First-principles data

crystal  space group  case  theory  remark  result
amorphous indium gallium zinc oxide with an atomic ratio of In:Ga:Zn = 2:3:1  -  O atom (bonded to 2 Ga and 1 Zn; 3.51 Å from the defect) at an O vacancy (charge +2; the missing O was bonded to 2 Ga and 1 Zn; nearest metals Ga at 2.0 Å, Zn at 2.1 Å, Zn at 2.7 Å, Ga at 3.2 Å and Ga at 3.2 Å)  DFT (r2SCAN)  such values missed their lab check; a learned potential made the glass; includes a lasting rearrangement of the glass  quadrupole coupling C_Q of ¹⁷O 5.05 MHz; field-gradient asymmetry η 0.63
Al_Hf point defect close to the interface of amorphous HfO2 on amorphous Al2O3  -  1.1 Å from interface 2 in a-HfO2, coordinated by 6 O  HISS  one site in one model; includes a wider rearrangement of the stack; involves a charge at which the stack's own anions bond to each other; not converged with the cell's size; the same calculation in HSE06 missed its lab check  effective correlation energy U (charge 0) -0.19 eV
amorphous InGaZnO4 generated with a cooling rate of 3 K/ps  -  O atom (of a hydroxyl; neighbours Zn at 2.10 Å (which has 4 O), In at 2.17 Å (5 O), In at 2.65 Å (6 O); H at 0.974 Å; 0.97 Å from the defect) at interstitial H (charge +1; as a hydroxyl; nearest metals Ga at 2.4 Å, Zn at 2.5 Å, In at 2.6 Å, In at 3.1 Å and Zn at 3.1 Å), broadened by 1 eV, energy scale aligned to the experimental peak of ZnO  LAK with a full core hole on r²SCAN geometries  such values missed their lab check; a learned potential made the glass  onset of the O K-edge absorption (where the cross-section reaches 0.25 Mb) 533.45 eV; centroid of the O K-edge absorption (over 528 to 548 eV) 539.19 eV; peak energy of the O K-edge absorption (1st of 3 peaks) 536.0 eV; peak energy of the O K-edge absorption (2nd of 3 peaks) 539.1 eV; peak energy of the O K-edge absorption (3rd of 3 peaks) 546.7 eV
cristobalite-like GeSe2  I-42d  I on Se's site  hybrid DFT (HSE06)  this method missed its lab check  highest stable charge 1 e; lowest stable charge -1 e
cubic Ge (germanium)  Fd-3m  Hf substituting for Ge at the Lomer dislocation, Burgers vector 1/2⟨110⟩, line along ⟨110⟩, glide plane (001), core structure: 5/7 ring, one defect per 16.1 Å of line  HSE06 on r²SCAN geometries  the same calculation in r2SCAN missed its lab check in Si; may be much too strong, as the cell's other dislocations add to the shear; an electronic state is unsure; the crystal between the cell's cores is strongly sheared  binding energy to the dislocation (positive if they attract, Fermi level 0.05 eV above the valence band) 1.36 eV; binding energy to the dislocation (positive if they attract, Fermi level 0.14 eV above the valence band) 1.36 eV
reaction OH* → H* + O* on Si-terminated IrSi(011) (axes b < a < c) precovered with 15.3 Si per nm²  -  surface cell area 1.57 nm²  rev-vdW-DF2  this method missed its lab check on clean surfaces' barriers; the surface itself rearranges; the barrier may be too high, as the path starts above the reactants' lowest state; the layer is metastable  reverse activation barrier from the separately adsorbed products 1.67 eV
bare bixbyite In2O3(111)  -  recoil ejection of O from the surface, O on top of the slab, bound to the surface by 3 O-In bonds, kicked 50° off the outward normal along a random unobstructed azimuth, 1.78 nm² lateral cell, 0 K  r²SCAN molecular dynamics  not checked against measurements  outward kinetic energy left to the O once it has escaped (estimated after a recoil of 7.885 eV) 0.08 eV; outward kinetic energy left to the O once it has escaped (estimated after a recoil of 9.016 eV) 0.58 eV; outward kinetic energy left to the O once it has escaped (estimated after a recoil of 13.46 eV) 2.53 eV
bare, distorted (100) surface of cubic TaN  -  O atom (bonded to H, and to Ta of the surface) of intact adsorbed OH, coverage 0.65 × 10¹⁴ cm⁻²  RPBE ΔSCF on r²SCAN+rVV10 geometries  its lab check passed, but had no case like this; the thin slab distorts; the surface is metastable, as it has a lower form; the slab is probably too thin, so it may be 0.4 eV off  core-level O 1s binding energy (from the Fermi level, calibrated to one measured line) 531.36 eV
reaction Al(N(CH3)2)* → Al* + N(CH3)2* on Al/Rh-terminated RhAl(110) precovered with 5.9 P per nm²  -  surface cell area 1.01 nm²  rev-vdW-DF2  this method missed its lab check on clean surfaces' barriers; the barrier may be too high, as the path starts above the reactants' lowest state; the surface itself rearranges  energy of the transition state less that on the clean surface, both relative to the gas -0.24 eV
NaCl-type ZnO with Mn substituting 8.33% of the cations  -  fully relaxed, single Zn44Mn4O48 SQS  r²SCAN+rVV10  -  mean Bader charge of Zn 1.33 e; mean Bader charge of Mn 1.48 e; mean Bader charge of O -1.35 e
adsorbed Nb monomer at a type-B step (triangular microfacet) on Rh(111)  -  -  transition-state theory on PBEsol  the same calculation in r2SCAN+rVV10 missed its lab check on barriers; the adatom is metastable, as it's lower once it enters or rearranges the surface  rate per path of hopping along the step's foot (25 °C) 66000 s⁻¹; rate per path of hopping along the step's foot (100 °C) 2e+06 s⁻¹; rate per path of hopping along the step's foot (250 °C) 9.5e+07 s⁻¹; rate per path of hopping along the step's foot (400 °C) 8.1e+08 s⁻¹
amorphous SiO2 with 4.1 OH per nm²  -  reaction O-H* + O-BF2* → (O)2BF* + HF (later ligand exchange; following O-H* + BF3 → O-BF2* + HF; the grafted B is bonded to one O and one OH of the surface), 1.45 nm² cell  transition-state theory on HSE06-D3(BJ)//r²SCAN+rVV10 with a ωB97M-V cluster correction  r2SCAN+rVV10 missed its lab check on barriers; one patch of a glass that a learned potential made  log10 of the rate constant of crossing the barrier in s⁻¹ (100 °C) -1.3; log10 of the rate constant of crossing the barrier in s⁻¹ (200 °C) 1.5; log10 of the rate constant of crossing the barrier in s⁻¹ (300 °C) 3.4; log10 of the rate constant of crossing the barrier in s⁻¹ (400 °C) 4.7